Ca2SrTe2Se (C2/m); mBEEF; hole effective mass (harmonic mean over directions): 0.445 m₀